Simulation summary

We ran r2SCAN on Zr10AlSn5 (C2/m) (close pair) and found that its shortest Al–Al distance is 3.481 angstrom. When Mg9AlPd4Cu2 (P1) (close pair) is calculated with r2SCAN, the shortest Al–Al distance is 3.051 angstrom. We ran r2SCAN on Zn5AlSeTe5 (P1, No. 1) (two widely spaced dopants) and found that its shortest Al–Al distance is 7.341 angstrom. We ran r2SCAN on AlNb9B17 (Cm, No. 8) (dopant pair: middle) and found that its shortest Al–Al distance is 3.010 angstrom. We ran r2SCAN on Ga19Al2Cu3Ba6 (P2, No. 3) (two widely spaced dopants) and found that its shortest Al–Al distance is 5.163 angstrom. We ran r2SCAN on Ti8AlS9 (Cc) (middle pair) and found that its shortest Al–Al distance is 4.593 angstrom. We ran r2SCAN on Yb8AlPt7Bi8 (Fmm2) (close pair) and found that its shortest Al–Al distance is 4.781 angstrom.